First-principles data

formula & symmetry & system & method & remark & calculated widest gap in the density of states around E$_F$ [eV] \\
\hline
thortveitite (Sc$_2$Si$_2$O$_7$) & C2/m & $\mathrm{Er_{Sc}}$, 1/8 substitution & HSE12s & doubtful & 6.998 \\